Ti₅Rh₆Al (Immm, No. 71), (121)-oriented surface / r2SCAN meta-GGA / surface energy: 2.1 J/m2
MnGa₂Se₄ (manganese gallium selenide) (I4̄, No. 82), (103)-oriented surface / r2SCAN meta-GGA / surface energy: 0.5 J/m2